First-principles data

| formula | symmetry | functional | result |
|---|---|---|---|
| ScYS3 | Pnma | r2SCAN | electron mass (along c) 0.93 m_e; electron mass (along b) 1.4 m_e; electron mass (along a) 2.4 m_e |
| NiZnMgF6 | P-31c | r²SCAN+U | electron mass (in the ab plane) 34 m_e |
| K2ScCO7P | P2_1/m | r2SCAN | electron mass (along b) 5.9 m_e; electron mass (along a) 6.0 m_e |
| NaCuIn2Te4 | I-4 | r²SCAN+rVV10 | electron mass (in the ab plane) 0.12 m_e; electron mass (along c) 0.13 m_e |
| Ba2ThS4 | Pbam | r²SCAN+rVV10 | electron mass (along c) 0.55 m_e; electron mass (along a) 0.78 m_e; electron mass (along b) 1.0 m_e |
| NpBi2Rb2S6 | C2/m | r²SCAN+rVV10 | electron mass (along b) 17 m_e; electron mass (at 2° from a) 38 m_e |
| As2Se2S | C2/m | r²SCAN+rVV10 | electron mass (along b) 0.12 m_e; electron mass (normal to the ab plane) 0.18 m_e; electron mass (along a) 2.7 m_e |
| ZrMnO3 | R-3 | r²SCAN+U | electron mass (in the ab plane) 2.2 m_e; electron mass (along c) 4.7 m_e |